Q: What does HSE06 give for La3Na3S3SeTe2 in No. 8?
A: The calculated direct gap Eg,dir is 2.956 eV and the hole eff. mass (directional harmonic avg.) is 0.743 mₑ.

Task: estimate the HSE06 result for AlBi2O6Sc in No. 146 (+0.75% biaxial strain parallel to (0001)).
Answer: calculated direct gap Eg,dir 4.171 eV

Q: What does MS-PBEl give for Br2CaZn in No. 166 (cell parameters taken from CaHgBr2) (remark: doubtful: it relaxed to a cell whose proportions differ from the given one's by over 8%)?
A: The calculated direct gap Eg,dir is 3.220 eV.

Task: estimate the HSE06 result for AlCuHg2Se4 in No. 82.
Answer: calculated direct gap Eg,dir 0.837 eV and hole eff. mass (directional harmonic avg.) 0.216 mₑ

Q: What does DD-r2SCANH give for Au2Cs3I in No. 71?
A: The calculated direct gap Eg,dir is 4.464 eV.

Task: estimate the TM result for Li3NbS3Te in No. 160 (-2% biaxial strain parallel to (0001)).
Answer: calculated direct gap Eg,dir 2.567 eV

Task: estimate the QSGW result for zinc-blende CdS in F-43m (-0.75% uniaxial strain along [111]).
Answer: calculated direct gap Eg,dir 2.619 eV
When unstrained CdS (sphalerite, F-43m) is measured, the band gap is 2.42 eV (298 K).

Task: estimate the LAK result for ClCsO3 in No. 160.
Answer: calculated direct gap Eg,dir 6.148 eV

Q: What does r²SCAN give for Zn2SnGeP4 in I-4 (+3.6% shear strain between [100] and [001])?
A: The calculated direct gap Eg,dir is 1.369 eV.

Q: What does HSE12s give for Ga4As3Sb in Amm2?
A: The calculated direct gap Eg,dir is 0.655 eV.
In experiments on GaAs0.75Sb0.25 (alloy, F-43m), the band gap is 1.08 eV (film, 300 K, photoemission).

Q: What does SCAN give for antiperovskite potassium auride oxide?
A: The calculated direct gap Eg,dir is 0.731 eV.

Task: estimate the TASK result for Ca2MgAsSb in Cmc21 (at 6 GPa).
Answer: calculated direct gap Eg,dir 1.851 eV

Task: estimate the evGW@r2SCAN result for Cl6GeK2 in No. 87 (+4.5% [100]/[001] shear strain).
Answer: calculated direct gap Eg,dir 5.710 eV

Task: estimate the HSE06 result for Ga2AlBP4 in R3m (on the lattice of Ga2AlBAs4).
Answer: calculated direct gap Eg,dir 1.347 eV

Q: What does r²SCAN give for AlBa2O6V in No. 225 (cell parameters taken from Sr2AlVO6)?
A: The calculated direct gap Eg,dir is 1.839 eV.

Q: What does HSE06 give for Mg2S5Zn3 in No. 139?
A: The calculated direct gap Eg,dir is 2.222 eV.

Task: estimate the DD-r2SCANH result for GeLi2PbS4 in No. 121 (ε_[001] = +1.2%, uniaxial).
Answer: calculated direct gap Eg,dir 3.452 eV

Task: estimate the HSE06 result for IInO6Sr in No. 149 (cell parameters taken from RaInO6I).
Answer: calculated direct gap Eg,dir 3.878 eV

Task: estimate the PBEsol result for Ti2PtNiGe2 in R3m (-2% uniaxial strain along [0001]).
Answer: calculated direct gap Eg,dir 1.223 eV

Task: estimate the PBEsol result for Rb4SSe in R-3m.
Answer: calculated direct gap Eg,dir 2.043 eV

Task: estimate the HSE06+D3 result for AuPS2 in No. 8 (+2.4% uniaxial deformation along [001], cell otherwise fixed).
Answer: calculated direct gap Eg,dir 1.215 eV, strain energy per atom 2.750 meV/atom and uniaxial stress (tension positive) 1.651 GPa

Task: estimate the HSE06 result for AuCd2AlSe4 in I-42m (on the lattice of AgCd2AlSe4).
Answer: calculated direct gap Eg,dir 1.163 eV

Q: What does DD-RSH-CAM give for Hf2O7Sc2 in No. 227?
A: The calculated direct gap Eg,dir is 4.777 eV.

Q: What does PBEsol give for FSSc in No. 62?
A: The calculated direct gap Eg,dir is 2.079 eV.